Relaxed structures from a DFT study of Mo on Si's site at the Lomer edge dislocation in Si (Fd-3m)

They can include metastable forms and reference structures, such as a clean host or a free molecule. Learned potentials proposed many of the starting structures, and made any amorphous part.

The defect in the dipole's cell (MoSi559, net moment 2 μB), relaxed in r2SCAN:
560
Lattice="19.118 -19.3038 -1.9265 19.1181 19.3038 1.9234 0 0 15.3992" pbc="T T T"
Si 19.184 -17.246 -0.001
Si 21.204 -15.864 -0.002
Si 17.371 -15.84 -0.001
Si 15.89 -11.673 -0.001
Si 19.623 -11.734 -0.002
Si 23.464 -11.73 -0.002
Si 12.114 -11.561 -0.002
Si 25.446 -10.367 -0.002
Si 14.04 -10.294 -0.002
Si 17.782 -10.309 -0.001
Si 21.548 -10.34 -0.002
Si 8.275 -6.467 0
Si 12.118 -6.468 -0.001
Si 15.834 -6.3 -0.001
Si 19.553 -6.164 -0.001
Si 23.409 -6.15 -0.002
Si 27.356 -6.037 -0.002
Si 31.283 -6.045 -0.002
Si 10.197 -5.234 0
Si 6.492 -5.018 0
Si 13.903 -5.019 -0.001
Si 17.59 -4.805 -0.001
Si 21.422 -4.768 -0.001
Si 25.305 -4.727 -0.002
Si 33.339 -4.741 -0.002
Si 29.327 -4.587 -0.002
Si 9.013 -1.235 0
Si 11.399 -1.239 0
Si 5.409 -0.761 0
Si 15.016 -0.754 0
Si 1.535 -0.705 0
Si 18.955 -0.659 -0.001
Si 26.725 -0.735 -0.002
Si 35.896 -0.665 -0.003
Si 31.954 -0.561 -0.002
Si 23.175 -0.284 -0.001
Si 23.16 -1.89 1.849
Si 18.842 -18.59 1.924
Si 17.569 -14.483 1.923
Si 21.387 -14.493 1.923
Si 19.523 -13.103 1.923
Si 23.39 -13.133 1.923
Si 15.817 -12.988 1.923
Si 10.19 -9.013 1.922
Si 14.048 -9.007 1.923
Si 17.789 -8.969 1.922
Si 21.553 -8.946 1.921
Si 25.448 -8.931 1.923
Si 29.313 -8.93 1.924
Si 8.261 -7.744 1.924
Si 12.123 -7.746 1.923
Si 15.893 -7.617 1.922
Si 23.473 -7.559 1.92
Si 19.637 -7.542 1.919
Si 27.379 -7.485 1.923
Si 10.201 -3.988 1.924
Si 6.588 -3.716 1.924
Si 13.818 -3.715 1.924
Si 17.42 -3.439 1.917
Si 21.299 -3.339 1.883
Si 25.188 -3.337 1.934
Si 33.468 -3.344 1.924
Si 29.347 -3.15 1.944
Si 8.513 -2.472 1.923
Si 11.892 -2.474 1.925
Si 4.988 -2.095 1.925
Si 15.421 -2.093 1.923
Si 19.235 -2.028 1.912
Si 35.569 -2.02 1.923
Si 31.571 -1.905 1.929
Si 7.934 1.898 1.925
Si 12.448 1.896 1.923
Si 3.929 2.025 1.925
Si 16.445 2.026 1.922
Si 20.283 2.066 1.913
Si 34.496 2.101 1.922
Si 27.561 2.4 1.9
Si 30.965 2.479 1.927
Si 10.19 3.11 1.924
Si 6.037 3.345 1.925
Si 14.339 3.344 1.924
Si 18.273 3.448 1.926
Si 25.616 3.65 1.895
Si 32.895 3.725 1.921
Si 29.241 3.957 1.902
Si 8.254 7.484 1.925
Si 12.128 7.483 1.925
Si 16.033 7.573 1.926
Si 19.868 7.576 1.926
Si 23.608 7.625 1.923
Si 27.367 7.741 1.921
Si 10.192 8.925 1.925
Si 14.054 8.935 1.925
Si 17.947 8.966 1.925
Si 21.719 8.989 1.924
Si 25.45 9.013 1.923
Si 29.301 9.008 1.921
Si 23.682 12.999 1.923
Si 16.112 13.139 1.925
Si 19.977 13.112 1.924
Si 18.113 14.5 1.924
Si 21.928 14.492 1.924
Si 27.13 -1.963 1.955
Si 23.926 2.072 1.978
Si 22.044 3.519 1.958
Si 19.192 -17.246 3.849
Si 21.209 -15.863 3.848
Si 17.382 -15.838 3.849
Si 15.89 -11.674 3.848
Si 19.623 -11.734 3.847
Si 23.464 -11.729 3.847
Si 12.112 -11.568 3.841
Si 25.446 -10.367 3.847
Si 14.038 -10.298 3.844
Si 17.781 -10.309 3.846
Si 21.548 -10.339 3.846
Si 8.276 -6.469 3.849
Si 12.117 -6.472 3.849
Si 15.835 -6.301 3.846
Si 19.56 -6.153 3.83
Si 23.4 -6.158 3.846
Si 10.197 -5.235 3.849
Si 6.494 -5.018 3.849
Si 13.902 -5.021 3.848
Si 17.59 -4.802 3.841
Si 21.43 -4.748 3.815
Si 25.296 -4.744 3.849
Si 33.338 -4.741 3.85
Si 9.006 -1.24 3.849
Si 11.388 -1.242 3.85
Si 14.983 -0.762 3.848
Si 1.535 -0.705 3.85
Si 18.858 -0.701 3.845
Si 22.727 -0.667 3.843
Si 35.897 -0.664 3.847
Si 26.665 -0.568 3.841
Si 31.955 -0.546 3.849
Si 7.544 0.547 3.85
Si 12.846 0.547 3.849
Si 16.789 0.673 3.847
Si 20.663 0.725 3.84
Si 34.087 0.767 3.849
Si 10.19 4.572 3.849
Si 6.164 4.743 3.849
Si 14.215 4.741 3.85
Si 25.587 4.99 3.83
Si 33.005 5.025 3.846
Si 29.284 5.212 3.832
Si 8.228 6.036 3.849
Si 12.152 6.035 3.85
Si 23.676 6.308 3.845
Si 27.367 6.451 3.835
Si 31.208 6.456 3.837
Si 21.723 10.325 3.848
Si 25.455 10.298 3.848
Si 19.878 11.746 3.849
Si 23.613 11.686 3.848
Si 22.119 15.848 3.849
Si 18.293 15.871 3.849
Si 20.308 17.254 3.849
Si 31.285 -6.051 3.856
Si 27.356 -6.042 3.851
Si 29.33 -4.599 3.862
Si 5.408 -0.762 3.85
Si 3.599 0.671 3.85
Si 24.527 0.768 3.874
Si 28.105 1.227 3.854
Si 30.488 1.237 3.85
Si 18.102 4.815 3.852
Si 21.895 4.855 3.877
Si 16.103 6.172 3.851
Si 19.95 6.223 3.86
Si 14.058 10.368 3.851
Si 17.952 10.354 3.851
Si 16.035 11.738 3.85
Si 12.134 11.815 3.851
Si 18.844 -18.59 5.774
Si 17.573 -14.481 5.773
Si 21.388 -14.492 5.773
Si 19.525 -13.101 5.773
Si 23.39 -13.132 5.773
Si 15.822 -12.985 5.775
Si 10.186 -9.023 5.774
Si 14.044 -9.013 5.772
Si 17.791 -8.965 5.766
Si 21.549 -8.948 5.771
Si 25.446 -8.932 5.772
Si 29.312 -8.931 5.774
Si 12.119 -7.753 5.773
Si 8.263 -7.745 5.774
Si 15.89 -7.62 5.77
Si 23.467 -7.564 5.77
Si 19.638 -7.535 5.76
Si 27.376 -7.488 5.774
Si 10.195 -3.99 5.774
Si 6.584 -3.717 5.774
Si 13.807 -3.72 5.774
Si 17.394 -3.453 5.772
Si 21.221 -3.427 5.771
Si 25.163 -3.347 5.773
Si 33.461 -3.341 5.773
Si 29.314 -3.119 5.773
Si 8.507 -2.473 5.774
Si 11.884 -2.476 5.775
Si 4.985 -2.095 5.775
Si 15.404 -2.096 5.773
Si 19.202 -2.045 5.771
Si 23.061 -2.015 5.773
Si 35.565 -2.018 5.773
Si 27.057 -1.904 5.774
Si 31.564 -1.896 5.774
Si 7.935 1.898 5.774
Si 12.449 1.896 5.774
Si 3.933 2.025 5.775
Si 16.451 2.023 5.773
Si 20.305 2.057 5.771
Si 24.098 2.105 5.788
Si 34.514 2.102 5.772
Si 27.612 2.472 5.774
Si 30.992 2.477 5.772
Si 10.192 3.111 5.774
Si 6.039 3.345 5.774
Si 14.343 3.344 5.774
Si 18.289 3.442 5.774
Si 22.108 3.469 5.778
Si 25.694 3.721 5.776
Si 32.915 3.724 5.772
Si 29.299 3.987 5.772
Si 8.254 7.484 5.774
Si 12.128 7.482 5.775
Si 16.034 7.573 5.776
Si 19.867 7.582 5.782
Si 23.615 7.625 5.771
Si 27.367 7.734 5.763
Si 10.192 8.925 5.775
Si 14.055 8.934 5.776
Si 17.945 8.969 5.779
Si 21.723 8.987 5.772
Si 25.455 9.013 5.772
Si 29.3 9.003 5.766
Si 23.683 12.999 5.773
Si 16.111 13.141 5.775
Si 19.978 13.112 5.775
Si 18.113 14.5 5.775
Si 21.929 14.491 5.774
Si 19.192 -17.246 7.699
Si 21.209 -15.863 7.698
Si 17.383 -15.838 7.698
Si 15.895 -11.667 7.7
Si 19.622 -11.733 7.699
Si 23.463 -11.729 7.698
Si 12.115 -11.566 7.707
Si 25.444 -10.367 7.698
Si 14.04 -10.295 7.703
Si 17.788 -10.298 7.699
Si 21.546 -10.338 7.698
Si 8.274 -6.47 7.7
Si 12.112 -6.474 7.698
Si 15.826 -6.307 7.698
Si 19.534 -6.185 7.698
Si 23.395 -6.165 7.698
Si 27.35 -6.039 7.698
Si 31.275 -6.039 7.698
Si 10.194 -5.235 7.699
Si 6.491 -5.019 7.699
Si 13.896 -5.023 7.698
Si 17.579 -4.81 7.698
Si 21.398 -4.798 7.698
Si 25.288 -4.742 7.698
Si 33.334 -4.738 7.698
Si 29.313 -4.578 7.698
Si 9.004 -1.241 7.699
Si 11.386 -1.242 7.699
Si 5.408 -0.762 7.7
Si 14.979 -0.763 7.699
Si 1.536 -0.705 7.7
Si 18.851 -0.705 7.699
Si 22.724 -0.664 7.698
Si 35.899 -0.664 7.697
Si 26.663 -0.552 7.698
Si 31.957 -0.544 7.698
Si 7.544 0.547 7.699
Si 12.843 0.547 7.699
Si 3.6 0.671 7.7
Si 16.786 0.671 7.699
Si 20.659 0.716 7.698
Si 24.531 0.765 7.699
Si 34.091 0.768 7.697
Si 28.116 1.239 7.698
Si 30.497 1.244 7.698
Si 10.191 4.572 7.699
Si 6.164 4.743 7.699
Si 14.217 4.741 7.699
Si 18.109 4.811 7.699
Si 21.921 4.826 7.699
Si 25.603 5.031 7.698
Si 33.012 5.027 7.699
Si 29.305 5.235 7.698
Si 8.228 6.036 7.699
Si 12.154 6.034 7.699
Si 16.108 6.169 7.699
Si 19.968 6.205 7.699
Si 23.676 6.316 7.698
Si 27.387 6.474 7.698
Si 31.225 6.471 7.698
Si 21.728 10.322 7.698
Si 25.459 10.297 7.698
Si 14.059 10.366 7.702
Si 17.949 10.36 7.7
Si 16.032 11.741 7.7
Si 19.88 11.744 7.699
Si 23.615 11.685 7.698
Si 12.135 11.811 7.705
Si 22.116 15.848 7.699
Si 18.29 15.872 7.699
Si 20.306 17.254 7.698
Si 18.842 -18.59 9.623
Si 17.569 -14.482 9.624
Si 21.386 -14.492 9.623
Si 19.523 -13.101 9.624
Si 23.389 -13.132 9.623
Si 15.819 -12.984 9.624
Si 10.191 -9.012 9.627
Si 14.049 -9.006 9.627
Si 17.792 -8.963 9.631
Si 21.549 -8.948 9.625
Si 25.446 -8.932 9.623
Si 29.312 -8.931 9.621
Si 8.261 -7.743 9.626
Si 12.123 -7.745 9.626
Si 15.894 -7.615 9.628
Si 23.467 -7.563 9.626
Si 19.64 -7.534 9.637
Si 27.376 -7.488 9.621
Si 10.195 -3.989 9.624
Si 6.584 -3.717 9.624
Si 13.807 -3.72 9.623
Si 17.394 -3.454 9.625
Si 21.221 -3.427 9.626
Si 25.163 -3.348 9.623
Si 33.461 -3.34 9.623
Si 29.315 -3.12 9.622
Si 8.507 -2.473 9.624
Si 11.885 -2.476 9.624
Si 4.985 -2.095 9.625
Si 15.404 -2.096 9.624
Si 19.202 -2.045 9.626
Si 23.061 -2.015 9.623
Si 35.566 -2.018 9.622
Si 27.057 -1.904 9.622
Si 31.564 -1.896 9.622
Si 7.935 1.898 9.624
Si 12.449 1.896 9.625
Si 3.933 2.025 9.625
Si 16.451 2.023 9.625
Si 20.305 2.057 9.626
Si 24.098 2.105 9.61
Si 34.514 2.102 9.622
Si 27.612 2.472 9.622
Si 30.992 2.477 9.625
Si 10.192 3.111 9.624
Si 6.039 3.345 9.624
Si 14.343 3.344 9.624
Si 18.289 3.442 9.624
Si 22.108 3.469 9.62
Si 25.694 3.721 9.62
Si 32.915 3.723 9.624
Si 29.299 3.987 9.624
Si 8.253 7.483 9.624
Si 12.129 7.481 9.624
Si 16.035 7.57 9.623
Si 19.867 7.582 9.616
Si 23.616 7.625 9.625
Si 27.369 7.735 9.632
Si 10.192 8.922 9.624
Si 14.057 8.93 9.624
Si 17.946 8.969 9.62
Si 21.724 8.987 9.625
Si 25.456 9.014 9.624
Si 29.302 9.004 9.629
Si 23.681 12.999 9.623
Si 16.108 13.142 9.625
Si 19.976 13.113 9.623
Si 18.111 14.501 9.623
Si 21.927 14.492 9.623
Si 19.184 -17.245 11.548
Si 21.204 -15.863 11.548
Si 17.371 -15.839 11.548
Si 15.89 -11.673 11.55
Si 19.623 -11.734 11.55
Si 23.464 -11.729 11.548
Si 25.445 -10.367 11.548
Si 21.548 -10.339 11.55
Si 23.401 -6.157 11.55
Si 31.286 -6.051 11.539
Si 27.356 -6.042 11.545
Si 25.297 -4.744 11.547
Si 33.339 -4.742 11.545
Si 29.33 -4.599 11.534
Si 9.006 -1.24 11.549
Si 11.389 -1.242 11.55
Si 5.409 -0.762 11.55
Si 14.983 -0.762 11.55
Si 1.536 -0.706 11.55
Si 35.897 -0.664 11.547
Si 31.955 -0.546 11.547
Si 7.544 0.547 11.549
Si 12.846 0.547 11.55
Si 3.599 0.671 11.55
Si 24.527 0.768 11.524
Si 34.087 0.767 11.545
Si 28.105 1.227 11.542
Si 30.487 1.237 11.546
Si 10.19 4.572 11.55
Si 6.163 4.743 11.549
Si 14.215 4.741 11.549
Si 18.103 4.814 11.547
Si 21.896 4.855 11.52
Si 33.007 5.028 11.548
Si 8.227 6.035 11.55
Si 12.153 6.034 11.549
Si 16.104 6.17 11.548
Si 19.951 6.222 11.538
Si 21.723 10.325 11.548
Si 25.455 10.298 11.549
Si 14.06 10.365 11.546
Si 17.952 10.354 11.548
Si 16.035 11.738 11.548
Si 19.878 11.746 11.548
Si 23.613 11.687 11.548
Si 12.135 11.811 11.544
Si 22.116 15.848 11.548
Si 18.29 15.871 11.549
Si 20.306 17.254 11.548
Si 12.114 -11.56 11.551
Si 14.04 -10.294 11.55
Si 17.782 -10.308 11.551
Si 8.275 -6.467 11.55
Si 12.118 -6.468 11.55
Si 15.837 -6.298 11.553
Si 19.561 -6.153 11.567
Si 10.197 -5.234 11.55
Si 6.493 -5.017 11.55
Si 13.904 -5.018 11.551
Si 17.591 -4.8 11.556
Si 21.431 -4.748 11.582
Si 18.858 -0.701 11.553
Si 22.727 -0.667 11.553
Si 26.665 -0.568 11.555
Si 16.789 0.673 11.551
Si 20.663 0.724 11.557
Si 25.588 4.99 11.566
Si 29.285 5.213 11.563
Si 23.676 6.309 11.551
Si 27.368 6.451 11.56
Si 31.209 6.457 11.557
Si 27.13 -1.963 13.441
Si 23.927 2.072 13.421
Si 22.045 3.518 13.44
Si 18.841 -18.591 13.473
Si 17.567 -14.483 13.473
Si 21.386 -14.493 13.473
Si 19.522 -13.104 13.473
Si 23.389 -13.133 13.473
Si 15.816 -12.988 13.474
Si 10.19 -9.012 13.474
Si 14.048 -9.006 13.474
Si 17.79 -8.968 13.475
Si 21.553 -8.945 13.474
Si 25.448 -8.931 13.473
Si 29.313 -8.93 13.472
Si 8.261 -7.743 13.475
Si 12.123 -7.745 13.474
Si 15.894 -7.617 13.475
Si 23.473 -7.559 13.475
Si 19.637 -7.541 13.478
Si 27.379 -7.485 13.473
Si 10.201 -3.987 13.475
Si 6.588 -3.715 13.475
Si 13.819 -3.713 13.476
Si 17.42 -3.438 13.48
Si 21.299 -3.339 13.514
Si 25.188 -3.337 13.462
Si 33.469 -3.345 13.471
Si 29.348 -3.15 13.452
Si 8.512 -2.471 13.476
Si 11.892 -2.474 13.474
Si 4.988 -2.095 13.475
Si 15.421 -2.092 13.475
Si 19.236 -2.028 13.486
Si 35.569 -2.02 13.471
Si 23.16 -1.89 13.548
Si 31.572 -1.906 13.466
Si 7.934 1.898 13.474
Si 12.448 1.895 13.475
Si 3.929 2.025 13.474
Si 16.445 2.025 13.476
Si 20.283 2.066 13.485
Si 34.497 2.101 13.472
Si 27.561 2.401 13.494
Si 30.967 2.48 13.468
Si 10.19 3.11 13.475
Si 6.037 3.345 13.474
Si 14.339 3.344 13.475
Si 18.274 3.447 13.473
Si 25.616 3.65 13.5
Si 32.897 3.726 13.473
Si 29.242 3.958 13.493
Si 8.253 7.484 13.474
Si 12.128 7.482 13.474
Si 16.032 7.573 13.473
Si 19.868 7.576 13.472
Si 23.608 7.625 13.473
Si 27.367 7.741 13.475
Si 10.192 8.925 13.474
Si 14.054 8.934 13.473
Si 17.946 8.966 13.473
Si 21.719 8.989 13.473
Si 25.45 9.013 13.474
Si 29.301 9.008 13.474
Si 23.682 13 13.473
Si 16.112 13.139 13.473
Si 19.977 13.113 13.474
Si 18.112 14.5 13.473
Si 21.928 14.492 13.473
Si 7.545 0.547 15.399
Si 12.862 0.548 15.399
Si 3.599 0.671 15.4
Si 16.833 0.681 15.399
Si 20.804 0.752 15.399
Si 34.083 0.764 15.397
Si 28.12 1.108 15.397
Si 30.518 1.245 15.397
Mo 25.18 1.313 15.4
Si 10.189 4.572 15.399
Si 6.163 4.743 15.399
Si 14.213 4.742 15.399
Si 18.098 4.815 15.399
Si 21.899 4.833 15.398
Si 25.58 5.005 15.397
Si 33.003 5.026 15.397
Si 29.286 5.23 15.397
Si 8.227 6.036 15.399
Si 12.151 6.036 15.399
Si 16.101 6.174 15.399
Si 19.955 6.212 15.399
Si 23.662 6.311 15.398
Si 27.365 6.461 15.397
Si 31.213 6.464 15.397
Si 21.723 10.325 15.398
Si 25.455 10.299 15.398
Si 14.058 10.367 15.399
Si 17.952 10.354 15.399
Si 16.035 11.738 15.399
Si 19.877 11.745 15.398
Si 23.612 11.687 15.398
Si 12.134 11.815 15.398
Si 22.118 15.848 15.398
Si 18.293 15.871 15.399
Si 20.308 17.254 15.398
